## Sr6CdSn(BO3)6 (space group R-3), at 300 K
DFT-r2SCAN results
lattice thermal conductivity κL of an individual 100 nm crystallite along the a axis: 1.4 W/m·K
b-axis κph within one 100 nm crystallite: 1.4 W/m·K
lattice thermal conductivity κL of an individual 100 nm crystallite along the c axis: 1.7 W/m·K

## lanthanum chromate(V) (space group I41/amd)
r2SCAN+U results
per cent change in a-axis length for a unit-cell volume change of 1 per cent: 0.44
percent c-axis strain at 1% volumetric strain: 0.12

## antimony trisulfide (space group R-3m), p-type carriers
r2SCAN + spin-orbit coupling results
remark: The undoped crystal's own electrons and holes change the coefficient by 10 μV/K or more up to 10¹⁸ per cm³ at 600 K and up to 10¹⁹ at 900 K, and the second set's often at heavier doping and lower temperature too. Those values hang on the gap, and on giving electrons and holes the same relaxation time. r2SCAN usually makes a gap too narrow. HSE06 gives these bands a gap of 0.70 eV
max. power factor/τ (T = 300 K): 25 ×10¹⁰ W/(m K² s)
max. power factor/τ (T = 600 K): 69 ×10¹⁰ W/(m K² s)
max. power factor/τ (T = 900 K): 100 ×10¹⁰ W/(m K² s)

## PrSbO4 (space group P21/c), at 300 K
DFT-r2SCAN results
median mean free path of heat carriers: 27 nm
median group velocity of heat-carrying phonons: 2.9 km s⁻¹
τ_median of heat-conducting phonons: 7.7 ps

## BaTaSbO6 (space group P-31c)
DFT-r2SCAN results
vibrational free energy F_vib at T = 50 K: 65 meV atom⁻¹
vibrational free energy F_vib at T = 100 K: 63 meV atom⁻¹
vibrational free energy F_vib at T = 200 K: 51 meV atom⁻¹
vibrational free energy F_vib at T = 298 K: 32 meV atom⁻¹
vibrational free energy F_vib at T = 600 K: -62 meV atom⁻¹
vibrational free energy F_vib at T = 1000 K: -242 meV atom⁻¹

## BaY2Si3O10 (space group P21/m)
DFT-r2SCAN results
high-frequency dielectric constant ε∞: 3.05
ionic dielectric constant ε_ion: 6.97
n: 1.75
birefringence δ: 0.026
R (below Eg): 0.074
electronic part of the polarisability (αel): 21.1 Å³ per formula unit

## SrCaMgAsP (space group Cmc21)
r2SCAN+rVV10 results
rms vibrational amplitude of strontium along a single axis at T = 0 K: 0.046 Å
rms vibrational amplitude of calcium along a single axis at T = 0 K: 0.052 Å
rms vibrational amplitude of magnesium along a single axis at T = 0 K: 0.057 Å
rms vibrational amplitude of arsenic along a single axis at T = 0 K: 0.042 Å
rms vibrational amplitude of phosphorus along a single axis at T = 0 K: 0.054 Å

## chalcopyrite copper gallium diselenide
HSE06 + spin-orbit coupling results
relaxation-time-normalized electrical conductivity of the undoped crystal parallel to the a axis at 900 K: 0.0015 ×10¹⁸ per Ω m s
intrinsic electrical conductivity in the c direction divided by the relaxation time at 900 K: 0.0015 ×10¹⁸ per Ω m s

## Li3Ba2TaN4 (space group C2/c)
DFT-r2SCAN results
high-frequency dielectric constant ε∞: 5.35
ionic dielectric constant ε_ion: 12.0
n: 2.31
birefringence δ: 0.040
R (below Eg): 0.157
electronic part of the polarisability (αel): 21.8 Å³ per formula unit

## thallium nitrite (space group P3121)
DFT-HSE06 results
high-frequency dielectric constant ε∞: 3.72
n: 1.93
birefringence δ: 0.053
R (below Eg): 0.101
electronic part of the polarisability (αel): 7.46 Å³ per formula unit

## calcium metavanadate (space group C2/m)
DFT-r2SCAN results
energy above the convex hull: 7 meV atom⁻¹
atomisation energy per atom: 5.97 eV atom⁻¹
crystallographic density Dx: 3.57 g/cm3

## FeTi4(PO4)6 (space group P-1), at 300 K
r2SCAN+U results
lattice thermal conductivity κL of an individual 100 nm crystallite along the a axis: 1.8 W/m·K
b-axis κph within one 100 nm crystallite: 1.8 W/m·K
lattice thermal conductivity κL of an individual 100 nm crystallite along the c axis: 1.8 W/m·K